First-principles data

PET-MAD-S 1.6 (machine-learned potential) gives rhombohedral PbMgSSe (R3m) a C44 of 38.68 GPa, a Poisson's ratio (Voigt–Reuss–Hill average) of 0.262, an aggregate compressional wave velocity VP of 4.111 km/s, an aggregate shear-wave velocity VS of 2.333 km/s and a θD^el of 269.9 K.
DFT-PBEsol gives Na2InRhCl6 (R3) a C44 of 5.40 GPa, a largest local magnetic moment (spin contribution) of 1.542 μ_B, a Poisson's ratio (Voigt–Reuss–Hill average) of 0.289, an aggregate compressional wave velocity VP of 3.003 km/s, an aggregate shear-wave velocity VS of 1.635 km/s and a θD^el of 185.2 K.
MACE-MPA-0 (machine-learned potential) predicts that tetragonal Rh4Fe (I4/m) (remark: not the ground state) has a C44 of 168.1 GPa, a Poisson's ratio (Voigt–Reuss–Hill average) of 0.277, an aggregate compressional wave velocity VP of 6.134 km/s, an aggregate shear-wave velocity VS of 3.407 km/s and a θD^el of 470.6 K.
DFT-r2SCAN gives Mg2LaAg (F-43m) a C44 of 23.88 GPa, a Poisson's ratio (Voigt–Reuss–Hill average) of 0.318, an aggregate compressional wave velocity VP of 3.875 km/s, an aggregate shear-wave velocity VS of 2.002 km/s and a θD^el of 229.9 K.